Computed values

WSnTeSe3 in C2/m
functional: optB88-vdW
remark: doubtful: the cell and its end members may not have kept one structure
WSnTe4–WSnSe4 mixing energy (Imma endmembers as reference): -8.354 meV atom⁻¹